Calculated properties

compound & symmetry & method & theoretical band gap [eV] \\
\hline
LaAg4Al2 & I4/mmm & r2SCAN+D3(BJ)-ATM+SOC & 0.0 \\